Simulation summary

Task: estimate the PBEsol ΔSCF on r2SCAN+rVV10 geometries result for a C atom (in C3H9Si; bonded to 3 H and Si; one of 3 alike) of the adsorbed product of the step O-H* + SiMe3(NMe2) → O-SiMe3* + HNMe2 on hydroxylated α-Al2O3(1-102) (4.1 terminal OH/nm², 4.1 bridging OH/nm²) (coverage 0.82 per nm²) (remark: not checked against measurements; the product may have lower forms).
Answer: C 1s BE shift referenced to C attached to 3 H and one Si in TMSDMA vapor -1.05 eV

Q: What does r²SCAN give for an In atom (bonded to 6 O; 3.96 Å from the defect) at interstitial H (charge -1; as a hydroxyl; nearest metals Zn at 2.5 Å, Ga at 2.5 Å, In at 2.6 Å, In at 2.7 Å and Zn at 3.0 Å) in amorphous InGaZnO4 of low density (5.24 g/cm³) (remark: not checked against measurements; a learned potential made the glass; metals trap two of the electrons, and in HSE06 such forms are almost never as stable as charge +1; includes a lasting rearrangement of the glass; without the cell's charged background, about 0.2 eV higher per unit of positive charge; with the core hole its sign may differ)?
A: The initial-state In 1s core-level binding energy shift relative to the In average in the defect-free film is -0.45 eV and the ΔEB(In 1s, initial state) with respect to the same site in the defect-free cell is -0.23 eV.